Task: estimate the HSE06 hybrid DFT result for a C–Si defect pair (C_O–Si_Hf) in monoclinic hafnium dioxide in P21/c (on the O site with 4 Hf neighbours at a mean 2.20 Å, net spin 0 μB at charge +2 and 1 μB at charge +1, in a metastable form at charge +2) (remark: it has rearranged away from the named sites; one charge is never the lowest (negative U); such energies were too low in their lab check).
Answer: vertical transition energy for radiative electron capture, initial charge state +2 2.07 eV and vertical optical ionization energy, electron to the conduction band, initial charge state +1 4.58 eV